DFT results

At the hybrid DFT (HSE06) level, ordered Sn₀.₂₅Ge₀.₂₅Si₀.₅ (#122) (temperature: 300) shows a largest principal value of the lattice thermal conductivity tensor at 300 K (HSE06, phonon BTE) of 59.05 W/m·K, a directionally averaged lattice thermal conductivity κL of the isotopically pure crystal at 300 K from the HSE06 phonon BTE of 72.97 W/m·K, a HSE06-BTE ratio of four-phonon to total scattering for heat-conducting modes at T = 300 K of 9.7 %, a MFP below which phonons contribute 50% of κ_lat at 300 K (HSE06, BTE) of 702.6 nm, an aa component of the lattice thermal conductivity tensor at 300 K (phonon Boltzmann equation, DFT-HSE06) of 59.05 W/m·K and a HSE06 phonon thermal conductivity in the b direction at 300 K from Boltzmann transport theory of 59.05 W/m·K. According to hybrid DFT (HSE06), NaCuO₂ (sodium cuprate(III)) (#38) (temperature: 300) has a largest principal value of the lattice thermal conductivity tensor at 300 K (HSE06, phonon BTE) of 36.92 W/m·K, a directionally averaged lattice thermal conductivity κL of the isotopically pure crystal at 300 K from the HSE06 phonon BTE of 15.79 W/m·K, a HSE06-BTE ratio of four-phonon to total scattering for heat-conducting modes at T = 300 K of 13.9 %, a MFP below which phonons contribute 50% of κ_lat at 300 K (HSE06, BTE) of 15.7 nm, an aa component of the lattice thermal conductivity tensor at 300 K (phonon Boltzmann equation, DFT-HSE06) of 5.84 W/m·K and a HSE06 phonon thermal conductivity in the b direction at 300 K from Boltzmann transport theory of 36.92 W/m·K. According to hybrid DFT (HSE06), RbTe₂O₆ (#166) (temperature: 300) has a largest principal value of the lattice thermal conductivity tensor at 300 K (HSE06, phonon BTE) of 1.56 W/m·K, a directionally averaged lattice thermal conductivity κL of the isotopically pure crystal at 300 K from the HSE06 phonon BTE of 1.54 W/m·K, a HSE06-BTE ratio of four-phonon to total scattering for heat-conducting modes at T = 300 K of 20.3 %, a MFP below which phonons contribute 50% of κ_lat at 300 K (HSE06, BTE) of 2.2 nm, an aa component of the lattice thermal conductivity tensor at 300 K (phonon Boltzmann equation, DFT-HSE06) of 1.56 W/m·K and a HSE06 phonon thermal conductivity in the b direction at 300 K from Boltzmann transport theory of 1.56 W/m·K. At the hybrid DFT (HSE06) level, Ir₂S₃ (iridium(III) sulfide) (#60) (temperature: 300) shows a largest principal value of the lattice thermal conductivity tensor at 300 K (HSE06, phonon BTE) of 46.16 W/m·K, a directionally averaged lattice thermal conductivity κL of the isotopically pure crystal at 300 K from the HSE06 phonon BTE of 42.16 W/m·K, a HSE06-BTE ratio of four-phonon to total scattering for heat-conducting modes at T = 300 K of 3.1 %, a MFP below which phonons contribute 50% of κ_lat at 300 K (HSE06, BTE) of 176.3 nm, an aa component of the lattice thermal conductivity tensor at 300 K (phonon Boltzmann equation, DFT-HSE06) of 32.79 W/m·K and a HSE06 phonon thermal conductivity in the b direction at 300 K from Boltzmann transport theory of 46.16 W/m·K. According to hybrid DFT (HSE06), SrMnO₃ (strontium manganite) (#221) (temperature: 300) (remark: without scattering by spins) has a largest principal value of the lattice thermal conductivity tensor at 300 K (HSE06, phonon BTE) of 10.68 W/m·K, a directionally averaged lattice thermal conductivity κL of the isotopically pure crystal at 300 K from the HSE06 phonon BTE of 10.70 W/m·K, an aa component of the lattice thermal conductivity tensor at 300 K (phonon Boltzmann equation, DFT-HSE06) of 10.68 W/m·K, a HSE06 phonon thermal conductivity in the b direction at 300 K from Boltzmann transport theory of 10.68 W/m·K and a HSE06 lattice thermal conductivity κ_lat in the c direction at 300 K from the phonon Boltzmann equation of 10.68 W/m·K. According to hybrid DFT (HSE06), rhombohedral chromium(III) sulfide (temperature: 300) (remark: without scattering by spins) has a largest principal value of the lattice thermal conductivity tensor at 300 K (HSE06, phonon BTE) of 19.06 W/m·K, a directionally averaged lattice thermal conductivity κL of the isotopically pure crystal at 300 K from the HSE06 phonon BTE of 17.47 W/m·K, an aa component of the lattice thermal conductivity tensor at 300 K (phonon Boltzmann equation, DFT-HSE06) of 19.06 W/m·K, a HSE06 phonon thermal conductivity in the b direction at 300 K from Boltzmann transport theory of 19.06 W/m·K and a HSE06 lattice thermal conductivity κ_lat in the c direction at 300 K from the phonon Boltzmann equation of 13.48 W/m·K. Experiment gives Cr2S3 (phase not stated) a thermal conductivity of 2.43 W/(m K). At the hybrid DFT (HSE06) level, ZnS (zinc sulfide) (#136) (temperature: 300) shows a largest principal value of the lattice thermal conductivity tensor at 300 K (HSE06, phonon BTE) of 21.45 W/m·K, a directionally averaged lattice thermal conductivity κL of the isotopically pure crystal at 300 K from the HSE06 phonon BTE of 18.71 W/m·K, a HSE06-BTE ratio of four-phonon to total scattering for heat-conducting modes at T = 300 K of 17.0 %, a MFP below which phonons contribute 50% of κ_lat at 300 K (HSE06, BTE) of 254.2 nm, an aa component of the lattice thermal conductivity tensor at 300 K (phonon Boltzmann equation, DFT-HSE06) of 16.07 W/m·K and a HSE06 phonon thermal conductivity in the b direction at 300 K from Boltzmann transport theory of 16.07 W/m·K. Experiment gives ZnS (wurtzite, P63mc) a thermal conductivity of 27 W/(m K) (in the basal plane). According to hybrid DFT (HSE06), LiYMgF6 (P312) (temperature: 300) has a largest principal value of the lattice thermal conductivity tensor at 300 K (HSE06, phonon BTE) of 4.97 W/m·K, a directionally averaged lattice thermal conductivity κL of the isotopically pure crystal at 300 K from the HSE06 phonon BTE of 4.11 W/m·K, a HSE06-BTE ratio of four-phonon to total scattering for heat-conducting modes at T = 300 K of 9.0 %, a MFP below which phonons contribute 50% of κ_lat at 300 K (HSE06, BTE) of 15.3 nm, an aa component of the lattice thermal conductivity tensor at 300 K (phonon Boltzmann equation, DFT-HSE06) of 3.66 W/m·K and a HSE06 phonon thermal conductivity in the b direction at 300 K from Boltzmann transport theory of 3.66 W/m·K. According to hybrid DFT (HSE06), YAlTeO₆ (#149) (temperature: 300) has a largest principal value of the lattice thermal conductivity tensor at 300 K (HSE06, phonon BTE) of 13.80 W/m·K, a directionally averaged lattice thermal conductivity κL of the isotopically pure crystal at 300 K from the HSE06 phonon BTE of 12.83 W/m·K, a HSE06-BTE ratio of four-phonon to total scattering for heat-conducting modes at T = 300 K of 2.7 %, a MFP below which phonons contribute 50% of κ_lat at 300 K (HSE06, BTE) of 48.0 nm, an aa component of the lattice thermal conductivity tensor at 300 K (phonon Boltzmann equation, DFT-HSE06) of 13.80 W/m·K and a HSE06 phonon thermal conductivity in the b direction at 300 K from Boltzmann transport theory of 13.80 W/m·K. According to hybrid DFT (HSE06), Rh₂WO₆ (#136) (temperature: 300) has a largest principal value of the lattice thermal conductivity tensor at 300 K (HSE06, phonon BTE) of 22.81 W/m·K, a directionally averaged lattice thermal conductivity κL of the isotopically pure crystal at 300 K from the HSE06 phonon BTE of 20.86 W/m·K, a HSE06-BTE ratio of four-phonon to total scattering for heat-conducting modes at T = 300 K of 4.0 %, a MFP below which phonons contribute 50% of κ_lat at 300 K (HSE06, BTE) of 74.6 nm, an aa component of the lattice thermal conductivity tensor at 300 K (phonon Boltzmann equation, DFT-HSE06) of 22.81 W/m·K and a HSE06 phonon thermal conductivity in the b direction at 300 K from Boltzmann transport theory of 22.81 W/m·K. At the hybrid DFT (HSE06) level, LiBO₂ (lithium metaborate) (#33) (temperature: 300) shows a largest principal value of the lattice thermal conductivity tensor at 300 K (HSE06, phonon BTE) of 39.09 W/m·K, a directionally averaged lattice thermal conductivity κL of the isotopically pure crystal at 300 K from the HSE06 phonon BTE of 38.29 W/m·K, a HSE06-BTE ratio of four-phonon to total scattering for heat-conducting modes at T = 300 K of 4.0 %, a MFP below which phonons contribute 50% of κ_lat at 300 K (HSE06, BTE) of 102.2 nm, an aa component of the lattice thermal conductivity tensor at 300 K (phonon Boltzmann equation, DFT-HSE06) of 33.31 W/m·K and a HSE06 phonon thermal conductivity in the b direction at 300 K from Boltzmann transport theory of 39.09 W/m·K. At the hybrid DFT (HSE06) level, Li₂CuTaSe₄ (#111) (temperature: 300) shows a largest principal value of the lattice thermal conductivity tensor at 300 K (HSE06, phonon BTE) of 6.68 W/m·K, a directionally averaged lattice thermal conductivity κL of the isotopically pure crystal at 300 K from the HSE06 phonon BTE of 3.84 W/m·K, a HSE06-BTE ratio of four-phonon to total scattering for heat-conducting modes at T = 300 K of 28.5 %, a MFP below which phonons contribute 50% of κ_lat at 300 K (HSE06, BTE) of 59.3 nm, an aa component of the lattice thermal conductivity tensor at 300 K (phonon Boltzmann equation, DFT-HSE06) of 2.35 W/m·K and a HSE06 phonon thermal conductivity in the b direction at 300 K from Boltzmann transport theory of 2.35 W/m·K.